Te (P3221) / rev-vdW-DF2 / calculated direct band gap: 0.512 eV [measured: Te (hexagonal, P3121): band gap = 0.33 eV]
WSeTe, sheet, +2.4% biaxial strain in its plane / r²SCAN / calculated direct band gap: 1.163 eV
CuPt-ordered In$_2$PAs / HSE03 / calculated direct band gap: 0.472 eV
GeHf$_5$N$_8$ (I$\bar{4}$, No. 82), +1% biaxial strain in the (001) plane / GGA-PBE / calculated direct band gap: 1.891 eV
cubic TiBaO$_3$ (Pm$\bar{3}$m, No. 221), +3.6% shear strain between [001] and [110] / mBJ / calculated direct band gap: 2.598 eV [measured: unstrained TiBaO3 (Pm-3m): band gap = 3.41 eV (thermal gap from high-temperature equilibrium conductivity (above 600 C), conductivity minimum vs PO2)]
GeC (P3m1, No. 156), -3% biaxial strain in the (0001) plane / HSE06@PBE / calculated direct band gap: 4.307 eV
MgZrO3 (Cm), -3.6% biaxial strain in the (001) plane / r²SCAN / calculated direct band gap: 3.315 eV
MoWSTe$_3$ (P3m1, No. 156), +1% biaxial strain in the (0001) plane / GGA-PBE (remark: doubtful: the gap is so narrow that the bands may be crossed or inverted) / calculated direct band gap: 0.267 eV